* ReWMoS₆ [Cm]: LDA (remark: doubtful: it includes the strain energy of another functional's geometry) heat of formation -0.9 eV atom⁻¹
* β-HgCu₂I₄ [I4̄2m]: LDA (remark: doubtful: it includes the strain energy of another functional's geometry) heat of formation -0.4 eV atom⁻¹
* PtTiSeS₂Te, freestanding sheet: PBEsol heat of formation -0.7 eV atom⁻¹
* Mg2CdZnTe2O2 [Pm]: BLYP (remark: doubtful: it includes the strain energy of another functional's geometry) heat of formation -1.2 eV atom⁻¹
* VTaZrHfTe₈ [P2/m]: LAK (remark: doubtful: it includes the strain energy of another functional's geometry) heat of formation -0.5 eV atom⁻¹
* TaNbMoWSe8 [Pmm2]: rSCAN (remark: doubtful: it includes the strain energy of another functional's geometry) heat of formation -0.8 eV atom⁻¹
* In2Al2Se3Te3 [Pm], sheet, 1 layer: PBE+D3(BJ) heat of formation -0.4 eV atom⁻¹
* Sn₂Zr₂SeS₇, freestanding sheet: PET-MAD-S 1.6 (machine-learned potential) heat of formation -1.1 eV atom⁻¹
* InSe [Pnnm]: MACE-MPA-0+D3(BJ) (machine-learned potential) heat of formation -0.5 eV atom⁻¹ [lab value: InSe (phase not stated): formation enthalpy = -118 kJ/mol (298.15 K)]
* MgGeO3 [C2/m]: revPBE (remark: doubtful: it includes the strain energy of another functional's geometry) heat of formation -1.9 eV atom⁻¹ [lab value: MgGeO3 (phase not stated): formation enthalpy = -1208.3 kJ/mol (298 K)]
* ilmenite-type SnZnO₃ [R3̄]: MACE-MPA-0 (machine-learned potential) heat of formation -1.7 eV atom⁻¹
* WNbS₂Se₂ [P6̄m2]: PBE+D3(BJ) heat of formation -0.9 eV atom⁻¹
* Zn₃CdMgO₅ [Cm]: PBEsol heat of formation -1.6 eV atom⁻¹
* Ta₃Ge₂Si₄ [C2]: PBE heat of formation -0.4 eV atom⁻¹
* ordered Si₀.₇₅Ge₀.₂₅O₂ [C2/m]: r2SCAN (remark: doubtful: it includes the strain energy of another functional's geometry) heat of formation -2.6 eV atom⁻¹
* La2CdSi [Amm2]: PBE+D3(BJ) (remark: doubtful: it includes the strain energy of another functional's geometry) heat of formation -0.4 eV atom⁻¹
* HfZrH4 [C2/m]: PET-OMat-S (machine-learned potential) heat of formation -0.6 eV atom⁻¹
* GaAlNa₂F₈ [Amm2]: PBEsol heat of formation -3.0 eV atom⁻¹
* Pt₂Mo₂SSe₄Te₃ [Pm]: LDA (remark: doubtful: it includes the strain energy of another functional's geometry) heat of formation -0.2 eV atom⁻¹
* Zn₂CdSSe₂ [Cm]: PBE heat of formation -0.7 eV atom⁻¹
* ScInGa2Al2N6 [Cm]: PBEsol heat of formation -0.9 eV atom⁻¹
* Bi₂Sb₂Se₃Te₃ [Pm], freestanding sheet, 1 ML: PBE+D3(BJ) heat of formation -0.2 eV atom⁻¹
* Cu2InGaO4 [P-3m1]: PBEsol heat of formation -1.2 eV atom⁻¹
* Janus PtSSe: PET-OMat-S (machine-learned potential) (remark: doubtful: it includes the strain energy of another functional's geometry) heat of formation -0.3 eV atom⁻¹